DFT results

## MnGeBO5 (P-1)
r²SCAN+U results
magnetization M: 0.00 μ_B/atom

## Ca8Ti5Re3O24 (P-1)
r²SCAN+U results
magnetization M: 0.00 μ_B/atom

## RuWO5 (P21)
r²SCAN+rVV10 results
magnetization M: 0.00 μ_B/atom

## Ag2InAlO4 (P-3m1)
r²SCANh results
magnetization M: 0.00 μ_B/atom

## Cu3Zn2O5 (C2)
r2SCAN results
remark: the magnetic order is undecided
magnetization M: 0.10 μ_B/atom

## Sr2ZnO2(SeO4) (P21/c)
r2SCAN results
magnetization M: 0.00 μ_B/atom

## AgGaS2 (Fd-3m)
r2SCAN results
magnetization M: 0.00 μ_B/atom

## ScPt4Al (P4/mmm)
r2SCAN results
magnetization M: 0.00 μ_B/atom

## Ti2MoFe6 (I41/amd)
r2SCAN results
magnetization M: 1.40 μ_B/atom

## RuO3 (P21)
HSE06+D3 results
magnetization M: 0.00 μ_B/atom

## Ni2AlZr2N5 (Pc)
r2SCAN results
magnetization M: 0.10 μ_B/atom

## AuSn2SiAs3 (P4/mmm)
r²SCAN+rVV10 results
magnetization M: 0.00 μ_B/atom

## cubic MoC (Fm-3m)
r2SCAN results
magnetization M: 0.00 μ_B/atom

## Fe2SBr2 (Pc)
r²SCAN+rVV10 results
remark: the magnetic order is undecided
magnetization M: 0.00 μ_B/atom

## TiW3Fe4 (Im-3m)
r2SCAN results
magnetization M: 0.78 μ_B/atom

## FeTaO4 (Pmc21)
r2SCAN results
magnetization M: 0.00 μ_B/atom

## La2NbAg (P4/nmm)
PBEsol results
magnetization M: 0.00 μ_B/atom

## YNiHfN3 (C2/m)
r2SCAN results
magnetization M: 0.31 μ_B/atom

## Ta4Co8CuAl3 (Pm-3m)
r2SCAN results
magnetization M: 0.00 μ_B/atom

## PtSiO4 (P-3)
r2SCAN results
magnetization M: 0.00 μ_B/atom

## Mg3RuO5 (C2/m)
r2SCAN results
remark: the magnetic order is undecided
magnetization M: 0.00 μ_B/atom

## NiSi2O5 (P2/c)
r²SCAN+U results
magnetization M: 0.00 μ_B/atom

## BaLa5Ga3 (P4)
r2SCAN results
remark: the magnetic order is undecided
magnetization M: 0.13 μ_B/atom

## BaZnSb2O5 (P-1)
r2SCAN results
magnetization M: 0.00 μ_B/atom